Computed values

r2SCAN gives Zr₄CrCN₄ in #44 (remark: doubtful: it includes the strain energy of another functional's geometry) a formation enthalpy of -1.55 eV atom⁻¹.

MACE-MPA-0 (machine-learned potential) predicts that MgP₂O₆ in #162 has a formation enthalpy of -2.33 eV atom⁻¹.

r2SCAN predicts that In₃Al₂Sb₂As₃ in #44 has a formation enthalpy of -0.36 eV atom⁻¹.

optB88-vdW gives NaLi₂LaBi₂ in #164 a formation enthalpy of -0.77 eV atom⁻¹.

LDA gives Ca₂MnCl₆ in #148 a formation enthalpy of -2.06 eV atom⁻¹.

Experimentally, SiO2 (P3121) has a formation enthalpy of -910.94 kJ/mol (alpha, 298 K). MACE-MPA-0 (machine-learned potential) predicts that alpha-quartz SiO2 in P3121 has a formation enthalpy of -2.97 eV atom⁻¹.

vdW-DF2 gives TaAu6Ni in P4/mmm a formation enthalpy of 0.18 eV atom⁻¹.

SOGGA11 predicts that Y₂WMoSi₂C in #8 has a formation enthalpy of -0.71 eV atom⁻¹.

BEEF-vdW gives Cs2AuI3Br2 in P-1 (remark: doubtful: it includes the strain energy of another functional's geometry) a formation enthalpy of -1.11 eV atom⁻¹.

BEEF-vdW predicts that Ti3Co5 in Cmmm (remark: doubtful: it includes the strain energy of another functional's geometry) has a formation enthalpy of -0.32 eV atom⁻¹.

r2SCAN predicts that CaAsP in Pna21 has a formation enthalpy of -0.74 eV atom⁻¹.

r2SCAN predicts that NaBaCdBi in #216 has a formation enthalpy of -0.60 eV atom⁻¹.

HSE06 gives In₂SnGeS₄ in #10 (remark: doubtful: it includes the strain energy of another functional's geometry) a formation enthalpy of -0.28 eV atom⁻¹.

r2SCAN gives SrCu₂Se₄ in #88 a formation enthalpy of -0.69 eV atom⁻¹.

PBEsol gives MgHg₅Te₆ in #156 a formation enthalpy of -0.27 eV atom⁻¹.

vdW-DF-cx predicts that Ti5NbIr6 in Immm (remark: doubtful: it includes the strain energy of another functional's geometry) has a formation enthalpy of -0.88 eV atom⁻¹.

LDA predicts that GeIn₂Te₄ in #119 (remark: doubtful: it includes the strain energy of another functional's geometry) has a formation enthalpy of -0.09 eV atom⁻¹.

r2SCAN predicts that LaTlInAsSe4 in P2/m has a formation enthalpy of -0.85 eV atom⁻¹.

PBEsol predicts that Mg₃CdHf₄Pt₆ in #6 has a formation enthalpy of -0.82 eV atom⁻¹.

SCAN predicts that IrAgCuAl₅ in #156 (remark: doubtful: it includes the strain energy of another functional's geometry) has a formation enthalpy of -0.44 eV atom⁻¹.

HSE06 predicts that Ag₂HgSnSTe₃ in #9 has a formation enthalpy of -0.25 eV atom⁻¹.

HSE06 predicts that BeCd₃SeTe₃ in #38 has a formation enthalpy of -0.57 eV atom⁻¹.

rev-vdW-DF2 gives Co₂Pt₃Ni₃ in #6 (remark: doubtful: it includes the strain energy of another functional's geometry) a formation enthalpy of -0.06 eV atom⁻¹.

rVV10 predicts that HfZrTaS₆ in #8 has a formation enthalpy of -1.49 eV atom⁻¹.

PBEsol predicts that BaPbTiSe₄ in #11 has a formation enthalpy of -1.17 eV atom⁻¹.

r2SCAN predicts that V4Mo3Ru2 in P-3m1 has a formation enthalpy of -0.25 eV atom⁻¹.

PET-OMAD-S (machine-learned potential) gives Au₃AgIn₃Sb₂ in #119 a formation enthalpy of -0.10 eV atom⁻¹.

WC predicts that LaSiNbO₆ in #163 (remark: doubtful: it includes the strain energy of another functional's geometry) has a formation enthalpy of -2.99 eV atom⁻¹.

PBEsol gives MgCu₂SiS₂TeSe in #9 a formation enthalpy of -0.41 eV atom⁻¹.

TM predicts that Ta₂RhPt in #65 has a formation enthalpy of -0.55 eV atom⁻¹.

PET-OMat-S (machine-learned potential) gives W₂Co₃Ag₃ in #38 a formation enthalpy of 0.55 eV atom⁻¹.

rVV10 gives SnGe₂S₄Te₂ in #8 a formation enthalpy of -0.19 eV atom⁻¹.